Simulation summary

the sublimation 1/2 Hf2(dmap)2(OiPr)6(s) → HfC14H33NO4(g), molecular crystal, space group P-1, 2 formula units per primitive cell, hypothetical packing copied from the Zr analogue, an ordered model of a disordered crystal by PBE0-D4//rev-vdW-DF2 (remark: the same calculation in rev-vdW-DF2 missed its lab check on differences between like compounds) → sublimation energy at 0 K without ZPE 141.0 kJ/mol, estimated sublimation enthalpy ΔH_sub at 298 K (static ΔE_sub − 2RT) 136.1 kJ/mol
solid Ti(C17H29)(C7H7) (C17H29 has SMILES CC(C)c1c[c-](C(C)C)c(C(C)C)c1C(C)C, C7H7 has SMILES C1=CC=C[CH-]C=C1), hypothetical molecular crystal, P21/c, primitive cell containing 4 f.u., structure prototype: the Zr analog by r2SCAN+rVV10//rev-vdW-DF2 (remark: the same calculation in rev-vdW-DF2 missed its lab check on differences between like compounds) → sublimation energy at 0 K without ZPE 139.2 kJ/mol, estimated sublimation enthalpy ΔH_sub at 298 K (static ΔE_sub − 2RT) 134.2 kJ/mol
solid-phase Hf(C5H5)2Cl2, hypothetical molecular crystal, P-1, primitive cell containing 4 f.u., structure prototype: the Zr analog by r2SCAN+rVV10//rev-vdW-DF2 (remark: the same calculation in rev-vdW-DF2 missed its lab check on differences between like compounds) → sublimation energy at 0 K without ZPE 114.9 kJ/mol, molar sublimation enthalpy Δ_subH_m(298 K) 109.6 kJ/mol
solid Ti(C5Me5)2(NH2), molecular crystal, SG P21/c, 4 f.u./primitive cell by rev-vdW-DF2 (remark: this method missed its lab check on differences between like compounds; this functional's sublimation energies depend on the pseudopotentials) → sublimation energy at 0 K without ZPE 118.6 kJ/mol, estimated sublimation enthalpy ΔH_sub at 298 K (static ΔE_sub − 2RT) 113.6 kJ/mol, negative of the intermolecular contribution to the lattice energy (−U_inter) 122.5 kJ/mol, intramolecular energy change on going from the crystal conformation to the relaxed gas-phase conformation -3.9 kJ/mol